{"formula": "reduced-density amorphous InGaZnO4 (ρ = 5.53 g cm⁻³)", "case": "O vacancy (charge +1; the missing O was bonded to 2 In, 1 Ga and 1 Zn; nearest metals Zn at 1.7 Å, Ga at 1.9 Å, In at 2.3 Å, In at 2.7 Å and Zn at 3.8 Å)", "xc": "LAK on r2SCAN geometries", "remark": "not checked against measurements; a learned potential made the glass; this form is never the stable one in HSE06", "standard deviation of the complete electron paramagnetic resonance line shape from hyperfine coupling to indium, gallium and hydrogen nuclei [mT]": 11.3, "rms EPR linewidth ΔB_rms (whole pattern, In, Ga and H hyperfine structure, top-contributing nucleus left out) [mT]": 8.6, "normalized participation ratio of the spin density (~170-atom cell)": 0.047}
{"formula": "electron-impact dissociative attachment of IrH(CO) gas forming Ir(CO) and H⁻", "xc": "B2GP-PLYP-D3(BJ)//ωB97X-D3(BJ)", "remark": "not checked against measurements; includes a large, rough spin-orbit shift", "thermochemical reaction threshold ΔE(0 K) [eV]": 2.20}
{"formula": "gaseous NiCl2", "case": "name: nickel dichloride", "xc": "ωB97M-V//ωB97X-D3(BJ)", "ΔE for anion relaxation from the neutral equilibrium structure [eV]": -0.07}
{"formula": "iron substituted for lithium at the 180° domain wall on the (11-20) plane of LiNbO3 (space group R3c)", "case": "Y-type wall, q = +2, defect at (0.25, 0.25, 0.25) in the rhombohedral cell of the paraelectric parent, 82 Å² of wall per defect", "xc": "r2SCAN on r2SCAN+rVV10 geometries", "remark": "not checked against measurements", "domain-wall propagation barrier in the absence of the defect, at equal wall area [eV]": 0.213}
{"formula": "surface reaction HCOOH(ads) → COOH(ads) + H(ads) on Ru(0001) precovered with 1.9 ethylcyclopentadienyl groups per nm²", "case": "1.59 nm² of surface per periodic cell", "xc": "harmonic transition-state theory on rev-vdW-DF2", "remark": "this method missed its lab check on clean surfaces' barriers; any barrier to entering the layer is left out", "log10 γ (reaction probability per gas-phase collision with the surface, no blocking by the layer, 300 °C)": -0.2}
{"formula": "4H-silicon carbide", "sg": "No. 186", "case": "titanium–carbon complex (Ti_Si–C_Si), 4H polytype, charge 0, C1 symmetry, local vibrational mode: the 2nd highest of 5 found about its light atoms, mostly of atoms other than the defect's C, in a phonon gap", "xc": "HSE06 at r2SCAN's lattice", "remark": "its lab check passed, but had no case like this; the defect has a further local mode, which wasn't calculated", "harmonic wavenumber ν̃ [cm⁻¹]": 712}
{"formula": "HNEtMe adsorbed on bare Rh(111)", "case": "coverage 1.01 per nm², intact", "xc": "r2SCAN+rVV10", "adsorption-induced deformation energy of the surface [eV]": 0.09, "energy cost of distorting the adsorbate from its free geometry to its adsorbed geometry [eV]": 0.11, "adsorbate-surface interaction energy E_int at the adsorbed geometry [eV]": -1.85, "nonlocal correlation contribution to the adsorption energy (dispersion) [eV]": -0.49}
{"formula": "gaseous WCl2Br", "case": "name: bromodichlorotungsten", "xc": "B2GP-PLYP-D3(BJ)//ωB97X-D3(BJ)", "remark": "not checked against measurements", "VIE [eV]": 8.21, "vertical electron affinity (VEA) [eV]": 1.55, "adiabatic electron affinity [eV]": 1.82, "anion vertical detachment energy [eV]": 2.52}
{"formula": "amorphous Al2O3 with 7.2 OH/nm²", "case": "reaction Mo(C6H6)2 → Mo(C6H6)* + C6H6 at a full inhibitor layer of acetylacetone (enol) (bound by Hacac + OH* → C5H7O2* + H2O; 3.6 per nm²), cell footprint 1.11 nm²", "xc": "rev-vdW-DF2//r2SCAN+rVV10", "remark": "not checked against measurements; a higher saddle may lie on the way; a structure isn't fully relaxed; from a constrained structure, not a true saddle; one patch of a glass that a learned potential made; the slab has a lower form", "transition-state energy relative to the separated reactants [eV]": 4.16, "inhibitor-induced shift in transition-state energy (inhibited minus uninhibited surface, each at its best site) [eV]": 3.09}
{"formula": "Cr adatom on free-standing O-doped 1H-WS2 monolayer (one upper-face S replaced by O)", "case": "at the transition state for crossing the sheet", "xc": "r2SCAN+rVV10", "remark": "the path crosses beside the opening", "sheet deformation energy [eV]": 5.09}
{"formula": "Ni5Al3", "sg": "Cmmm", "case": "0.2 at.% excess Ni, with the a axis shorter than b", "xc": "RPBE + transition-state theory with r2SCAN vibrations", "remark": "the same calculation in r2SCAN missed its lab check on diffusion in compounds; a lower path may exist; a lower form of the defect may exist", "activation energy for net-transport (not tracer) diffusion of Al along the a axis at 300 °C [eV]": 3.00, "lg D of Al parallel to a at 100 °C, mass-transport diffusivity rather than tracer diffusivity, D in cm² s⁻¹": -42.8, "lg D of Al parallel to a at 300 °C, mass-transport diffusivity rather than tracer diffusivity, D in cm² s⁻¹": -28.8, "lg D of Al parallel to a at 400 °C, mass-transport diffusivity rather than tracer diffusivity, D in cm² s⁻¹": -24.8}
{"formula": "gaseous Mo(CO)4(NH3)⁻", "case": "doublet, anion of: amminetetracarbonylmolybdenum", "xc": "ωB97X-D3(BJ)", "highest spin population of a single coordinated CO from Hirshfeld analysis": 0.27, "integrated Hirshfeld spin density on the NH₃ ligand": 0.04}
{"formula": "reaction MoO2F2(g) + 3 SiH4(g) → Mo(s) + SiF2(g) + 2 SiH3OH(g) + 2 H2(g)", "xc": "ωB97M(2) with measured sublimation enthalpies", "remark": "the same calculation in ωB97M-V missed its lab check", "reaction enthalpy at 298 K [eV]": -2.81}
{"formula": "a-Si3N4 surface bearing 4.3 NH2 groups and 4.3 NH groups per nm²", "case": "MoO2Cl2 adsorbed on a full inhibitor layer of CF3C2H4SH (bound by CF3C2H4SH + NH2* → C3H4SF3* + NH3; 3.4 per nm²), less one molecule per cell,, cell footprint 1.16 nm²", "xc": "r2SCAN+rVV10", "remark": "not checked against measurements; one patch of a glass that a learned potential made; the reference layer relaxed to a lower form; the slab has a lower form", "energy change on adsorption of the intact molecule (negative if bound) [eV]": -0.84}
{"formula": "gas-phase reaction GaCl3(OH2) → GaCl3 + H2O", "xc": "r2SCAN-D4//PBE0-D3(BJ)", "remark": "this method missed its lab check", "bond dissociation energy at 298 K (as an enthalpy) [kJ mol⁻¹]": 81.5}
{"formula": "free-standing Hf0.5Zr0.5O2 slab (parent phase: polar orthorhombic Pca21, orientation: (101), cation layers: 8)", "case": "polar axis c, Hf and Zr in alternate planes, at -1.5% biaxial strain, with 1 × (OH⁻ added on the positive face and H⁺ added on the negative face) per 36 Å² cell", "xc": "PBEsol on r2SCAN+rVV10 geometries", "remark": "not checked against measurements", "surface energy σ (mean of both faces, relative to the equally strained crystal and free H2O at 0 K) [J m⁻²]": 1.13, "energy relative to the bulk monoclinic (P21/c) phase without strain and free H2O at 0 K [meV per cation]": 386.5, "E_bulk(parent crystal, same strain) − E_bulk(monoclinic P21/c, unstrained) [meV per cation]": 70.5}
{"formula": "trigonal Cu2Al3", "sg": "No. 164", "case": "complex of one Cu atom on an Al site and one Al vacancy", "xc": "RPBE + transition-state theory with r2SCAN vibrations", "remark": "the same calculation in r2SCAN missed its lab check on diffusion in compounds; its lowest form is Cu vacancy plus 2 × Cu on Al's site; a lower path may exist", "log10 of the defect diffusivity in the basal plane in cm²/s at 300 °C": -11.7}
{"formula": "dissociative ionization of gaseous SnClI into SnI + Cl⁺ + 2 e⁻ by electron impact", "xc": "B2GP-PLYP-D3(BJ)//ωB97X-D3(BJ)", "remark": "not checked against measurements", "thermochemical reaction threshold ΔE(0 K) [eV]": 16.69}
{"formula": "isolated neutral Ru–Tl atom pair", "case": "lowest electronic state obtained, classical binary collision, repulsive part of the potential only, energy in the centre-of-mass frame", "xc": "scalar-relativistic ωB97M-V", "remark": "not checked against measurements", "MTCS at 100 eV [Å²]": 5.60, "MTCS at 300 eV [Å²]": 3.63, "MTCS at 1000 eV [Å²]": 2.09, "MTCS at 3000 eV [Å²]": 1.18}
{"formula": "MgO", "sg": "Fm-3m", "case": "Be on Mg's site", "xc": "DD-RSH-CAM", "ZPL of the conduction-band-to-defect transition (initial charge state +1) [eV]": 6.85, "relaxation energy for electron capture in charge state +1 [eV]": 1.53, "average phonon energy for electron capture in charge state +1 [meV]": 70, "lower bound to the Huang-Rhys S factor for electron capture at a centre in charge state +1": 22.0, "classical electron capture barrier ΔE_b (initial charge +1) [eV]": 4.63, "emission peak energy for radiative electron capture in charge state +1 [eV]": 5.32}
{"formula": "abstraction AlF3(g) + H(g) → AlF2(g) + HF(g)", "xc": "ωB97X-D3(BJ)", "entropy of activation at 298 K and 1 bar (doublet pathway, from separated reactants) [J/(mol K)]": -84.1, "ΔZPE‡ (doublet, relative to separated reactants) [kJ mol⁻¹]": 10.1}
{"formula": "HF-induced splitting of Ti(OH)3-OTi(OH)3 (TiO2 model cluster) at its Ti–O bond with H3O⁺ as co-reactant under aqueous conditions", "case": "reactants plus 3 explicit H2O, preformed etchant complex conc. 1 M, incoming group attaches to the metal first", "xc": "LC-ωPBE-D3(BJ)/SMD//B3LYP-D4", "remark": "this method missed its lab check; includes the metal's uptake of water; the metal may hold too few waters; forms with a further bridge, which can be much lower, were left out", "Gibbs free energy of the reactant complex relative to the separated reactants at 25 °C [kJ mol⁻¹]": -20.3, "ΔG‡(TS1) vs. separated reactants (Ti–F formation + H transfer, 25 °C) [kJ mol⁻¹]": -15.7, "free-energy difference at 25 °C (first intermediate, with the bond intact and a non-water entering group attached to the metal, minus separated reactants) [kJ mol⁻¹]": -60.0, "ΔG‡(TS2, H transfer) measured from the separated reactants at 25 °C [kJ mol⁻¹]": -30.0, "Gibbs free energy of the second intermediate (bond intact, new non-water ligand on the metal) relative to the separated reactants at 25 °C [kJ mol⁻¹]": -34.4, "Gibbs energy ΔG of the Ti–O bond-breaking transition state TS3 at 25 °C referenced to infinitely separated reactants [kJ mol⁻¹]": -12.5}
{"formula": "gas-phase dissociative ionization e⁻ + EtCpH → EtCp + H⁺ + 2 e⁻", "case": "parent molecule: 1-ethylcyclopentadiene", "xc": "CCSD(T)//ωB97X-D3(BJ)", "thermochemical reaction threshold ΔE(0 K) [eV]": 17.06}
{"formula": "scission of surface-bound Rh(C2H5)Cl2 into surface-bound RhCl2 and C2H5 on the Al/Rh termination of RhAl(110)", "xc": "harmonic transition-state theory on optB88-vdW//rev-vdW-DF2", "remark": "the same calculation in rev-vdW-DF2 missed its lab check on barriers", "log10(k_f/s⁻¹) at 200 °C": 3.7, "log10(k_f/s⁻¹) at 300 °C": 5.3, "log10(k_f/s⁻¹) at 400 °C": 6.3, "log10 of the site-normalized backward rate constant in s⁻¹ at unit coverages, 300 °C": 4.1}